{"compound": "monoclinic Mg₅Au₂Ga₅", "space_group": "C2/m", "method": "r2SCAN meta-GGA", "small-sphere absorption in water over the 400–700 nm range [μm²/μm³]": 11, "small-sphere absorption in water over the 700–1350 nm range [μm²/μm³]": 3.5}
{"compound": "tetragonal CuGaAlO₄", "space_group": "P4₁22", "method": "r2SCAN+U", "abs(C_Q) for Ga [MHz]": 11.5, "highest pure quadrupole resonance frequency of gallium [MHz]": 6.41, "EFG tensor eigenvalue V_zz for Al [×10²¹ V/m²]": 2.17, "η_Q(Al)": 0.14, "abs(C_Q) for Al [MHz]": 7.70, "highest pure quadrupole resonance frequency of aluminum [MHz]": 2.30}
{"compound": "ScNiGa3", "space_group": "Pnma", "method": "r2SCAN meta-GGA", "N_3d(E_F) of Sc in states/(eV·Sc atom)": 0.75, "N_3d(E_F) of Ni in states/(eV·Ni atom)": 0.35, "N_4s(E_F) of Ga in states/(eV·Ga atom)": 0.033, "N_4p(E_F) of Ga in states/(eV·Ga atom)": 0.23}
{"compound": "monoclinic Cs₂Cu₂PaS₄", "space_group": "C2/m", "method": "r2SCAN+rVV10", "Cs 5p orbital occupancy per atom": 5.9, "DOS-weighted average of E − E_VBM over occupied Cs 5p states [eV]": -10.38, "Cu 3d orbital occupancy per atom": 9.7, "DOS-weighted average of E − E_VBM over occupied Cu 3d states [eV]": -3.29, "Pa 6d orbital occupancy per atom": 2.7, "Pa 5f orbital occupancy per atom": 1.8}
{"compound": "tetragonal Sr₅Cd₄In", "space_group": "P4/mmm", "method": "r2SCAN meta-GGA", "shortest Sr–Cd distance [Å]": 3.49, "shortest Sr–In distance [Å]": 3.51}
{"compound": "triclinic C₁₅H₁₃NO₅S", "space_group": "P1̄", "method": "HSE06 hybrid DFT", "calculated smallest valence-to-conduction band separation at the same k-point [eV]": 2.47, "calculated band-gap energy (incl. SOC) [eV]": 2.35}
{"compound": "Y4AlSn3", "space_group": "Pmm2", "method": "r2SCAN meta-GGA", "R(450 nm) [%]": 45, "R(550 nm) [%]": 44, "R(633 nm) [%]": 42, "R(650 nm) [%]": 41}
{"compound": "cubic Rh₂NiGa", "space_group": "Fm3̄m", "method": "r2SCAN meta-GGA", "Rh 4d orbital occupancy per atom": 8.4, "rhodium 4d band centre (filled states only, Fermi level at zero) [eV]": -2.91, "Ni 3d orbital occupancy per atom": 8.6, "nickel 3d band centre (filled states only, Fermi level at zero) [eV]": -2.41, "Ga 4s orbital occupancy per atom": 1.2, "gallium 4s band centre (filled states only, Fermi level at zero) [eV]": -7.50}
{"compound": "monoclinic Sc₂At₃", "space_group": "C2/m", "method": "r2SCAN+rVV10", "D_calc [g/cm³]": 6.53, "formation enthalpy with spin-orbit coupling [eV per atom]": -0.809}
{"compound": "monoclinic AgMgNiCl₆", "space_group": "C2/c", "method": "r2SCAN+U", "shortest Ni–Cl distance [Å]": 2.36, "shortest Mg–Cl distance [Å]": 2.42, "shortest Ag–Cl distance [Å]": 2.53}
{"compound": "trigonal Na₆Po₂O", "space_group": "P3̄m1", "method": "r2SCAN shifted to the HSE06 gap", "refractive index at 589 nm (E ⊥ c)": 2.56, "real part of the refractive index for E ∥ c at 589 nm": 2.60}
{"compound": "tetragonal Ir₂AuB₂", "space_group": "I4/mmm", "method": "r2SCAN meta-GGA", "unscreened Drude plasma energy [eV]": 4.96, "lowest unscreened intraband plasma energy over electric-field directions [eV]": 1.38, "lowest volume plasmon energy E_p [eV]": 17.88, "solar-weighted absorptance of an optically thick sample [%]": 39, "luminous transmittance of a 10 nm thick film [%]": 15, "width of the photon-energy range with hyperbolic dispersion [eV]": 0.49}
{"compound": "tetragonal LaSc₂Pt₂", "space_group": "I4/mmm", "method": "r2SCAN meta-GGA", "average atomic basin volume of lanthanum from Bader analysis [Å3]": 24.4, "average atomic basin volume of scandium from Bader analysis [Å3]": 11.8, "average atomic basin volume of platinum from Bader analysis [Å3]": 33.2}
{"compound": "Sc4GeC2Sb", "space_group": "P-6m2", "method": "r2SCAN meta-GGA", "⟨q_Bader⟩(Sc) [e]": 1.66, "⟨q_Bader⟩(Ge) [e]": -1.23, "⟨q_Bader⟩(C) [e]": -2.22, "⟨q_Bader⟩(Sb) [e]": -0.98}
{"compound": "orthorhombic Sr₂Au₃Al", "space_group": "Pmm2", "method": "r2SCAN meta-GGA", "R(450 nm) [%]": 50, "R(550 nm) [%]": 46, "R(633 nm) [%]": 56, "R(650 nm) [%]": 61}
{"compound": "monoclinic La(SO₄)Cl", "space_group": "P2₁/c", "method": "r2SCAN meta-GGA", "EFG tensor eigenvalue V_zz for La [×10²¹ V/m²]": 11.6, "η_Q(La)": 0.25, "abs(C_Q) for La [MHz]": 57.8, "highest pure quadrupole resonance frequency of lanthanum [MHz]": 12.3, "EFG tensor eigenvalue V_zz for S [×10²¹ V/m²]": 1.47, "η_Q(S)": 0.94}
{"compound": "cubic Ba₂SmOsO₆", "space_group": "Fm3̄m", "method": "r2SCAN shifted to the HSE06 gap", "direct absorption coefficient at 589 nm [per μm]": 0.00, "ideal solar cell efficiency η (thickness L = 0.5 μm, direct absorption) [%]": 6.1}
{"compound": "triclinic Rh₁₃Al₂", "space_group": "P1̄", "method": "r2SCAN meta-GGA", "shortest Rh–Al distance [Å]": 2.63, "closest Rh–Rh contact distance [Å]": 2.64}
{"compound": "monoclinic Rh₅Pd₂Pt₅", "space_group": "C2/m", "method": "r2SCAN meta-GGA", "formation energy from the elements [eV per atom]": 0.0}
{"compound": "tetragonal NiZnGe", "space_group": "I4/mmm", "method": "r2SCAN meta-GGA", "second-order elastic constant C11 [GPa]": 180, "second-order elastic constant C12 [GPa]": 72.1, "second-order elastic constant C13 [GPa]": 102, "second-order elastic constant C33 [GPa]": 184, "second-order elastic constant C44 [GPa]": 62.1, "second-order elastic constant C66 [GPa]": 31.8}
{"compound": "nepheline (K₀.₂₅Na₀.₇₅AlSiO₄)", "method": "r2SCAN meta-GGA", "hole eff. mass (c direction) [m₀]": 3.5}
{"compound": "monoclinic Y₆BiSb₃Te₂", "space_group": "C2/m", "method": "r2SCAN+rVV10", "second-order elastic constant C46 [GPa]": -9.9}
{"compound": "monoclinic Sr₂PtZn₂", "space_group": "C2/m", "method": "r2SCAN meta-GGA", "shortest Pt–Zn distance [Å]": 2.58, "shortest Sr–Zn distance [Å]": 3.15}
{"compound": "rhombohedral CsBiO₃", "space_group": "R3̄", "method": "r2SCAN meta-GGA", "⟨q_Bader⟩(Cs) [e]": 0.88, "⟨q_Bader⟩(Bi) [e]": 2.53, "⟨q_Bader⟩(O) [e]": -1.14}
{"compound": "Fe7Co", "space_group": "Pmmm", "method": "r2SCAN meta-GGA", "local magnetic moment on Co [μB]": 1.91}
{"compound": "KBaGdWO6", "space_group": "F-43m", "method": "r2SCAN meta-GGA", "Curie point temperature [K]": 0.74, "magnetic transition temperature from mean-field theory (MFT) [K]": 0.98, "Curie–Weiss temperature [K]": 0.98, "magnon bandwidth [meV]": 0.11, "spin-wave stiffness [meV Å²]": 0.35, "exchange stiffness [pJ/m]": 0.01}
{"compound": "rhombohedral BiCrO₃ (bismuth chromite)", "space_group": "R3c", "method": "r2SCAN+U", "average atomic basin volume of bismuth from Bader analysis [Å3]": 17.1, "average atomic basin volume of chromium from Bader analysis [Å3]": 7.6, "average atomic basin volume of oxygen from Bader analysis [Å3]": 11.7}
{"compound": "Ca2As2O7", "space_group": "P-1", "method": "r2SCAN meta-GGA", "electron density-of-states effective mass [m₀]": 0.49, "effective density of states at the conduction band edge at 300 K [per cm³]": 8.6e+18, "spacing of the two lowest CBs [eV]": 1.56, "hole effective mass m_p* [m₀]": 6.6, "hole density-of-states effective mass [m₀]": 9.1, "valence band effective density of states N_v at 300 K [per cm³]": 6.9e+20}
{"compound": "monoclinic Rb₂MoSe₂S", "space_group": "C2/m", "method": "HSE06 hybrid DFT", "calculated band gap E_g [eV]": 1.2}
{"compound": "monoclinic C₁₀H₁₃Cl₃N₄Ni", "space_group": "Cc", "method": "r2SCAN+rVV10", "shortest N–H distance [Å]": 1.01, "shortest C–H distance [Å]": 1.08, "shortest C–N distance [Å]": 1.33, "shortest Ni–N distance [Å]": 1.98, "shortest H–Cl distance [Å]": 2.17, "shortest Ni–Cl distance [Å]": 2.25}
{"compound": "monoclinic TlSrNbS₄", "space_group": "P2₁/m", "method": "r2SCAN+rVV10", "EFG tensor eigenvalue V_zz for Tl [×10²¹ V/m²]": -2.84, "η_Q(Tl)": 0.18, "EFG tensor eigenvalue V_zz for Sr [×10²¹ V/m²]": 3.86, "η_Q(Sr)": 0.47, "abs(C_Q) for Sr [MHz]": 28.5, "highest pure quadrupole resonance frequency of strontium [MHz]": 4.66}
{"compound": "triclinic Sr₂CoPtO₆", "space_group": "P1̄", "method": "HSE06 hybrid DFT", "calculated smallest valence-to-conduction band separation at the same k-point [eV]": 0.60}